Calculated properties

Compound  Symmetry  System  Functional  Remark  Emission peak energy for radiative electron capture in charge state +1 [eV]
ordered Hf$_{0.5}$Zr$_{0.5}$O$_2$  P$\bar{1}$, No. 2  Bi atom occupying a Zr lattice site, ordered phase of the alloy  r2SCAN with HSE06 band edges  such peaks were too low in GaN; this method missed its lab check on levels  2.47
2H-tungsten disulfide  P6$_3$/mmc, No. 194  F atom occupying a S lattice site  r2SCAN+rVV10 with HSE06 band edges  such peaks were too low in GaN; this method missed its lab check on levels  0.41